Computed values

Task: estimate the DFT-HSE06 result for a neutral tellurium-site vacancy (VTe) (next to 1 In, 2 La and 3 Sr) in InLaSr2Te4 (P2/m) (32 atoms per supercell, pure elements as reference) (remark: doubtful: it includes the strain energy of another functional's geometry).
Answer: energy of formation 4.3 eV

Task: estimate the PBEsol+D3(BJ) result for the (001) surface of AgBS2 (C2/c) (11.6 Å thick layer).
Answer: calculated E_gap 1.9 eV

Q: What does PBE0 give for K substituting for Ca in CaGe2O5 (Pbam) (1 in 4)?
A: The calculated maximum gap around the Fermi energy is 3.121 eV, the calculated HOMO-LUMO gap is 3.121 eV, the net μ_spin per cell is 1 Bohr magnetons and the largest single-site spin moment (m_max) is 0.479 Bohr magnetons.

Q: What does DFT-r2SCAN give for the (11-20) surface of Cd4MgTe5 (R3m) (9.2 Å thick layer)?
A: The specific surface energy is 0.3 J/m².